Computed values

1. Ni2NdP2 [I4/mmm]: DFT-r2SCAN minimum Ni–P interatomic distance 2.28 Å, minimum Nd–P interatomic distance 3.05 Å